Computed values

r2SCAN+rVV10 predicts that SF6 on fluorinated monoclinic ZrO2(-111) with 18.0 F/nm² (molecular adsorbate, areal density 0.75 nm⁻²) (remark: the surface is metastable, as it has a lower form) has a shortest bond from adsorbate F to surface Zr of 3.00 Å and a largest change in S-F bond length on adsorption of 0.027 Å.